r²SCAN-D4//ωB97X-D3(BJ) predicts that the gas-phase ion-pair formation e⁻ + Ir(thd)(CO)2 → Ir(thd)(CO)⁻ + CO⁺ + e⁻ (thd: 2,2,6,6-tetramethyl-3,5-heptanedionato) (remark: not checked against measurements) has a thermochemical threshold energy at 0 K of 15.33 eV. ωB97M-V//ωB97X-D3(BJ) predicts that the dissociative attachment of a free electron to MoF₅(NH₂) (gas phase, products MoF₄(NH₂)⁻ and F) (remark: not checked against measurements) has a thermochemical threshold energy at 0 K of 0.45 eV.